Compound	Space group	Case	Functional	a-axis length [Å]	Length of lattice vector c [Å]	Average distance from the impurity site to the 3 nearest atoms [Å]	Relative change in volume per atom [%]
VMnGaC	P-3m1	point defect Ti_{Mn}, 1 out of 8	PBEsol	2.891	12.53	2.067	0.844